| formula | space group | method | result |
|---|---|---|---|
| LiTlAgBr3 | P21/m | r2SCAN+rVV10 | hull distance 42 meV atom⁻¹; E_coh per atom 2.94 eV per atom; crystal density 5.70 g/cm^3; formation energy per atom including spin-orbit coupling -0.975 eV per atom |
| SmPdAl | Pnma | r2SCAN meta-GGA | mean Bader atomic volume of samarium 19.2 Å³; mean Bader atomic volume of palladium 28.8 Å³; mean Bader atomic volume of aluminum 13.5 Å³ |
| tetragonal ScMg4Cu5 | P4/mmm, tetragonal | r2SCAN meta-GGA | optical absorption per unit volume of a small spherical particle in water between 400 and 700 nm 21 μm²/μm³; optical absorption per unit volume of a small spherical particle in water between 700 and 1350 nm 3.2 μm²/μm³ |
| orthorhombic La2AgIn3 | Pmm2, orthorhombic | r2SCAN meta-GGA | indium 5s occupation number per atom 1.1; E_F-referenced center of mass of the occupied In 5s partial DOS -5.77 eV; indium 5p occupation number per atom 2.2; E_F-referenced center of mass of the occupied In 5p partial DOS -2.07 eV |
| tetragonal BaPd2InGe | P4/nmm, tetragonal | r2SCAN meta-GGA | bare conduction-electron plasma energy E_p 4.40 eV; lowest principal unscreened plasma frequency 3.50 eV; lowest plasmon frequency 11.68 eV; negative of the ratio of the real to the imaginary part of the permittivity at 633 nm 0.58; absorptance averaged over the solar spectrum in the opaque limit 36 %; luminous transmittance T_lum for a 10 nm thin film 42 % |
| rhombohedral SrMg2Zn2Sn2 | R-3m, rhombohedral | r2SCAN meta-GGA | orbital-resolved DOS at E_F for Sr 4d (eV⁻¹ per Sr atom) 0.33; orbital-resolved DOS at E_F for Zn 3d (eV⁻¹ per Zn atom) 0.005; orbital-resolved DOS at E_F for Sn 5s (eV⁻¹ per Sn atom) 0.010; orbital-resolved DOS at E_F for Sn 5p (eV⁻¹ per Sn atom) 0.15 |
| Ca2IrBiN | P4/mmm | r2SCAN meta-GGA | formation enthalpy -0.75 eV per atom |
| orthorhombic ScSbTe3 | Pnma, orthorhombic | r2SCAN+rVV10 | electron band mass 0.64 m_0 |
| orthorhombic Ca3Ni2O7 | Cmc21, orthorhombic | r2SCAN+U | modulus of rigidity 61.9 GPa; modulus of elasticity 160 GPa; negative ratio of transverse to axial strain 0.29; crystal density 4.42 g/cm^3; bulk modulus of elasticity 123 GPa; Ranganathan–Ostoja-Starzewski anisotropy index 0.50 |
| monoclinic La6Sn2BiSe3 | C2/m, monoclinic | r2SCAN+rVV10 | mean Bader atomic volume of lanthanum 24.6 Å³; mean Bader atomic volume of tin 43.5 Å³; mean Bader atomic volume of bismuth 44.2 Å³; mean Bader atomic volume of selenium 35.5 Å³ |
| ZrTiMo14 | Cmmm | r2SCAN meta-GGA | density of states at the Fermi level 0.50 per eV per atom |
| monoclinic Mn(SeO4)2 | C2/m, monoclinic | r2SCAN+rVV10 | mean atomic volume 13.4 Å³ per atom |